FeGeOSe (Pca21) was studied in r2SCAN+rVV10, where its electron band mass equals 4.20 m0.

Within r2SCAN meta-GGA, Zn3Pt2Ni (P-3m1) is found to have a cell volume per atom of 13 Å3/atom.

Within r2SCAN meta-GGA, InAu2AgMg2Y3 (Amm2) is found to have an elastic stiffness constant C11 of 95.3 GPa, an elastic stiffness constant C12 of 65.6 GPa, an elastic stiffness constant C13 of 68.5 GPa, an elastic stiffness constant C22 of 113 GPa, an elastic stiffness constant C23 of 51.7 GPa and an elastic stiffness constant C33 of 116 GPa.

Magnéli phase V6O11 was studied in r2SCAN+U, where its elastic stiffness constant C44 equals 86.9 GPa, its elastic stiffness constant C55 equals 98.4 GPa, its elastic stiffness constant C66 equals 106 GPa, its elastic stiffness constant C14 equals -15.6 GPa, its elastic stiffness constant C15 equals -17.2 GPa and its elastic stiffness constant C16 equals -17.2 GPa.